First-principles data

hydroxylated tetragonal SrTiO3(001) surface with SrO termination in reconstructed form, carrying OH that bridge two Sr and lattice OH, after 6.6 OH per nm² were exchanged for F, 1.21 nm² cell
functional: r2SCAN+rVV10
Q_Bader (mean) of added F bound to 2 Sr: -0.85 e
mean F-Sr bond distance for added F coordinated to 2 Sr: 2.338 Å

W(100) surface carrying 5.0 adsorbed fluorine atoms per nm², with no termination before adsorption, 0.80 nm² cell
functional: r2SCAN+rVV10
remark: r2SCAN+rVV10's magnetism here may be an artefact
Q_Bader (mean) of added F bound to 1 W: -0.65 e
mean F-W bond distance for added F coordinated to 1 W: 1.872 Å

Ge(100)-(2×1):Cl (one Cl on each dimer atom) with 1.6 Cl per nm² replaced by F, 1.28 nm² cell
functional: r2SCAN+rVV10
Q_Bader (mean) of added F bound to 1 Ge: -0.70 e
mean F-Ge bond distance for added F coordinated to 1 Ge: 1.738 Å

H-terminated diamond(100)-(2×1), one H per dimer atom, at an adsorbed HF density of 1.0 per nm², 1.01 nm² cell
functional: r2SCAN+rVV10
remark: a rebuilt layer, which a real surface needn't reach
Q_Bader (mean) of added F bound to 1 C: -0.69 e
mean F-C bond distance for added F coordinated to 1 C: 1.401 Å

silicon (111) surface, initially bare with a (2×2) adatom and rest-atom structure, with 3.9 × 10¹⁴ F atoms/cm² adsorbed, 1.53 nm² cell
functional: r2SCAN+rVV10
Q_Bader (mean) of added F bound to 1 Si: -0.88 e
mean F-Si bond distance for added F coordinated to 1 Si: 1.604 Å